Computed values

r2SCAN meta-GGA run on beta-disilver telluride in P2_1/c finished: minimum distance from Ag to any other atom = 2.847 Å